First-principles data

DFT-r2SCAN predicts that KNaScF5 in C2/c has a me* at 14° from c of 0.99 m₀, an electron eff. mass (14° off the (100) normal) of 1.7 m₀ and an electron mass parallel to the b-axis of 1.8 m₀.

DFT-r2SCAN gives Au2Si3Y2 in Cmcm a wavelength of the reflectance dip of 410 nm and a reflectivity at the bottom of the spectral dip of 48 %.

DFT-r2SCAN predicts that Ag4RhZn5 in P4/mmm has a rhodium 4d occupation number per atom of 8.8, a rhodium 4d band centre (filled states only, Fermi level at zero) of -2.33 eV, a silver 4d occupation number per atom of 9.9, a silver 4d band centre (filled states only, Fermi level at zero) of -5.40 eV, a zinc 3d occupation number per atom of 10 and a zinc 3d band centre (filled states only, Fermi level at zero) of -7.66 eV.

DFT-r2SCAN predicts that GaMg3Pd2 in P4/mmm has an unscreened Drude plasma frequency ħω_p of 7.06 eV, a minimum Drude plasma frequency over polarization directions of 6.58 eV, a lowest-energy plasmon of 9.69 eV, a −ε′/ε″ (633 nm) of 0.90, an αs (opaque sample) of 21 % and a luminous transmittance of a 10 nm thick film of 27 %.

r²SCAN+rVV10 gives CeCs2Se6Tb2 in C2/m a formation energy from the elements of -1.99 eV/atom.

DFT-r2SCAN gives RhSc2Zr in Imm2 a compression modulus of 90 GPa.

DFT-r2SCAN predicts that NiPSb in P2_1/c has a mean net atomic charge of Ni from Bader analysis of -0.04 e, a mean net atomic charge of Sb from Bader analysis of 0.40 e and a mean net atomic charge of P from Bader analysis of -0.36 e.

DFT-r2SCAN predicts that CrGe2In3La3 in P-62m has a size of the Cr NMR quadrupolar coupling CQ of 5.41 MHz, a highest Cr NQR frequency of 2.71 MHz, a principal EFG component Vzz at the In site of -14.7 ×10²¹ V/m², a ηQ(In) of 0.12, a size of the In NMR quadrupolar coupling CQ of 274 MHz and a highest In NQR frequency of 45.6 MHz.

DFT-r2SCAN gives AuCuGe2Sr in I-4m2 a formation energy from the elements of -0.45 eV/atom.

r²SCAN+U gives F6MgMnSn in P312 a C11 of 114 GPa, a C12 of 70.3 GPa, a C13 of 57.2 GPa, a C33 of 71.0 GPa, a C44 of 30.9 GPa and a C15 of 10.2 GPa.

DFT-r2SCAN gives O11PbTa4 in R32 a hull distance of 0.0 meV per atom, a cohesive energy of 7.03 eV/atom, a D_calc of 8.84 g/cc and a formation energy with SOC of -2.889 eV/atom.

r²SCAN+rVV10 gives C12H44Cl12In2N6O4 in P-1 a nitrogen 2p occupation number per atom of 3.6, a centre of gravity of the occupied N 2p states with respect to the top of the valence band of -6.95 eV, a hydrogen 1s occupation number per atom of 0.6, a centre of gravity of the occupied H 1s states with respect to the top of the valence band of -5.44 eV, an indium 5s occupation number per atom of 0.8 and a centre of gravity of the occupied In 5s states with respect to the top of the valence band of -5.79 eV.

DFT-r2SCAN predicts that Cs3Cu8Se6 in C2/m has a C44 of 12.2 GPa, a C55 of 11.6 GPa, a C66 of 19.2 GPa, a C15 of 2.6 GPa, a C25 of 0.7 GPa and a C35 of 3.2 GPa.

DFT-r2SCAN predicts that SrPd2Ge in Pmmn has a R at λ = 450 nm of 44 %, a R at λ = 550 nm of 58 %, a R at λ = 633 nm of 59 % and a R at λ = 650 nm of 60 %.

DFT-r2SCAN gives Ni3Rh3Se8 in R-3m a N_3d(EF) of Ni in states/(eV·Ni atom) of 0.75, a N_4d(EF) of Rh in states/(eV·Rh atom) of 0.42 and a N_4p(EF) of Se in states/(eV·Se atom) of 0.46.

DFT-r2SCAN gives AlO8P2Sr in P-3m1 an average volume per atom of 12.5 Å³/atom.